First-principles data

crystal	system	functional	remark	O 1s binding energy shift without final-state effects, relative to the O average in the defect-free film [eV]	change in the atom's initial-state O 1s binding energy on introducing the defect [eV]
a-InGaZnO (In:Ga:Zn = 10:1:1)	O atom (neighbours In at 2.07 Å (which has 5 O), In at 2.18 Å (6 O), In at 2.18 Å (6 O); 1.93 Å from the defect) at an O vacancy (charge +2; the missing O was bonded to 4 In; nearest metals In at 2.1 Å, In at 2.2 Å, In at 2.5 Å, In at 2.7 Å and In at 3.0 Å)	DFT-r2SCAN	not checked against measurements; a learned potential made the glass; includes a lasting rearrangement of the glass; without the cell's charged background, about 0.2 eV higher per unit of positive charge; with the core hole its sign may differ	-0.36	-0.46